Task: estimate the PBE+D3(BJ) result for hexagonal PbC7 (P-6m2).
Answer: mean atomic volume 12.9 Å^3/atom

Task: estimate the DFT-PBEsol result for tetragonal Sn4AuGd2 (P-4m2) (-1.2% uniaxial strain along [100]).
Answer: mean atomic volume 25.4 Å^3/atom

Task: estimate the PBE+U result for SrP2Cr2O8 (P1).
Answer: mean atomic volume 13.6 Å^3/atom

Task: estimate the MACE-MPA-0 (machine-learned potential) result for tetragonal SnTiBa2O6 (P4/mmm) (+1% uniaxial strain along [001]).
Answer: mean atomic volume 13.9 Å^3/atom

Q: What does DFT-PBEsol give for rhombohedral CoTi (R-3m)?
A: The mean atomic volume is 13.0 Å^3/atom.

Task: estimate the DFT-r2SCAN result for CuAl7 (C2/m) (-3.6% biaxial strain in the (001) plane).
Answer: mean atomic volume 14.7 Å^3/atom

Task: estimate the PBE+U result for monoclinic Co3LiK2F12 (C2/m).
Answer: mean atomic volume 14.8 Å^3/atom

Q: What does DFT-PBE give for monoclinic AgAu5 (P2/m)?
A: The mean atomic volume is 17.9 Å^3/atom.

Q: What does DFT (LDA) give for Pb5C3Ge2 (P3m1) (at 1.5 GPa)?
A: The mean atomic volume is 20.9 Å^3/atom.

Q: What does PET-OMAD-S (machine-learned potential) give for tetragonal ZnPdTi2 (P4/mmm) (-1% biaxial strain in the (001) plane) (remark: doubtful: it relaxed to a cell whose proportions differ from the given one's by over 8%)?
A: The mean atomic volume is 15.1 Å^3/atom.

Task: estimate the PET-OMat-S (machine-learned potential) result for hexagonal AlV6SiC4 (P-6m2).
Answer: mean atomic volume 10.8 Å^3/atom

Task: estimate the DFT-r2SCAN result for HfAu3 (R-3m).
Answer: mean atomic volume 18.4 Å^3/atom

Q: What does DFT-PBEsol give for Co5Pd (Amm2) (+3% biaxial strain in the (001) plane)?
A: The mean atomic volume is 11.6 Å^3/atom.

Task: estimate the DFT (LDA) result for rhombohedral Sn5C3Ge2 (R3m).
Answer: mean atomic volume 18.7 Å^3/atom

Q: What does PET-MAD-S 1.6 (machine-learned potential) give for tetragonal Ti2CaBaO6 (I-42m) (+2.4% biaxial strain in the (100) plane)?
A: The mean atomic volume is 12.4 Å^3/atom.

Q: What does DFT-PBEsol give for TaNbO4 (P21/c)?
A: The mean atomic volume is 11.7 Å^3/atom.